{"formula": "FE PbTiO3 (tetragonal, P4mm, (001) orientation) between the Ir-terminated faces of two IrAl(001) electrodes shorted together", "case": "16 cation planes thick, ending in TiO2 below and PbO above, CsCl-type IrAl strained to fit the film, abrupt single-domain model", "xc": "TASK on r2SCAN+rVV10 geometries", "remark": "not checked against measurements; the electrode is strained by up to 8.3%; carriers spilled into the film in r2SCAN+rVV10, so barriers and fields reflect a pinned band edge, not the interface; such voltages were far off in lab checks, mostly with the wrong sign", "(φn^top − φn^bottom)/e at zero displacement field [V]": 0.54}